[r²SCAN+rVV10] PdScTe3 [P63/mmc]: density = 6.58 g/cm³, energy above competing phases = 71 meV/atom, cohesive energy = 4.06 eV/atom, states at Fermi level = 0.44 per eV per atom
[DFT-r2SCAN] VCo4 [I4/m]: density = 8.48 g/cm³, energy above competing phases = 45 meV/atom, cohesive energy = 4.73 eV/atom, states at Fermi level = 0.75 per eV per atom
[DFT-r2SCAN] Ca4AuSb3 [I-42d]: density = 5.23 g/cm³, energy above competing phases = 48 meV/atom, cohesive energy = 3.49 eV/atom, states at Fermi level = 0.02 per eV per atom
[r²SCAN+U+rVV10] Cu3O4 [P21/c]: density = 5.59 g/cm³
[DFT-r2SCAN] V3MoC4 [P63/mmc]: density = 6.58 g/cm³, cohesive energy = 6.70 eV/atom, states at Fermi level = 0.471 per eV per atom
[DFT-r2SCAN] Na4Li7Cu3SnTe9 [C2221]: density = 4.42 g/cm³, energy above competing phases = 60 meV/atom, cohesive energy = 2.92 eV/atom
[r²SCAN+U] LaNiInRuO6 [P21]: density = 7.27 g/cm³, energy above competing phases = 73 meV/atom
[DFT-r2SCAN] Cs2AuBi [P42/m]: density = 6.13 g/cm³, energy above competing phases = 12 meV/atom, cohesive energy = 2.30 eV/atom